Computed values

transition-state theory on rev-vdW-DF2//r2SCAN+rVV10 predicts that the reaction Mo(CO)6 → Mo(CO)5* + CO* at a full inhibitor layer of methanesulfonic acid (bound by MeSO3H → CH3SO3* + ½ H2; 5.9 per nm²) on clean Mo(110) (cell footprint 1.54 nm², gas pressure set to 10 Pa) (remark: not checked against measurements; from a constrained structure, not a true saddle; the final products' energy is unknown; the inhibitors move aside, over an unknown barrier; with estimated vibrations) has a log10(net TOF / s⁻¹) at 150 °C, without competing reactions of -75.5, a log10(net TOF / s⁻¹) at 250 °C, without competing reactions of -61.8 and a log10(net TOF / s⁻¹) at 350 °C, without competing reactions of -52.4.